Simulation summary

[r2SCAN+rVV10] Sr3Au2Zn2Sb4 [P-3m1], 121Sb Mössbauer effect: site-averaged isomer shift δ_IS (rel. to InSb) = 1.34 mm/s
[r2SCAN meta-GGA] SrAg4Au2 [Cmmm]: ε_1 at 633 nm = -12, imaginary part of the dielectric function at 633 nm = 12
[r2SCAN meta-GGA] Mg4In4Ga [I4/mmm]: g(E_F) = 0.36 per eV per atom
[r2SCAN+rVV10] Cs2ZrAs2 [Ibam]: effective mass of holes in the c direction = 0.19 m_e, m_h* (∥ b) = 0.80 m_e, a-axis hole mass m_h,a = 2.6 m_e